Task: estimate the DFT-r2SCAN result for a N_{O} center (site 2 of 3) in Sr₂TiPbO₆ in P2₁/c (substitution level 1/24).
Answer: cell spin magnetic moment 1 μB and maximum local spin moment 0.716 μB

Q: What does DFT-PBEsol give for the (10-10) surface of Ta2Nb in P-3m1 (8.0 Å film)?
A: The absorptance of the freestanding film at 589 nm is 17.91 % and the absorptance of the freestanding film at 193 nm is 11.52 %.